Simulation summary

polar o-Hf₀.₅Zr₀.₅O₂(001) (space group Pca2_1) between ZrN(001) electrodes in short circuit, 8 cation planes thick, ordered alloy, rock-salt ZrN strained to fit the film, abrupt single-domain model, polarization counted from cubic fluorite, at the interface that the polarization points away from by r2SCAN+rVV10 (remark: not checked against measurements; the film reconstructed here) => areal density of contacts from the film's O to the electrode's Zr 9.5 per nm², shortest length of contacts from the film's O to the electrode's Zr 2.10 Å, mean length of contacts from the film's O to the electrode's Zr 2.13 Å, areal density of contacts from the film's Zr to the electrode's N 1.9 per nm², shortest length of contacts from the film's Zr to the electrode's N 2.63 Å, mean length of contacts from the film's Zr to the electrode's N 2.63 Å